formula & symmetry & system & functional & length of the most stretched Li–F bond at 0% tensile strain [Å] & length of the most stretched Li–F bond at 1% tensile strain [Å] & length of the most stretched Li–F bond at 2.5% tensile strain [Å] & length of the most stretched Li–F bond at 5% tensile strain [Å] & length of the most stretched Li–F bond at 7.5% tensile strain [Å] & length of the most stretched Li–F bond at 10% tensile strain [Å] \\
\hline
F1 Li1 & No. 225 & in tension along [110], other stresses relaxed & DFT-r2SCAN & 1.995 & 2.004 & 2.018 & 2.043 & 2.068 & 2.095 \\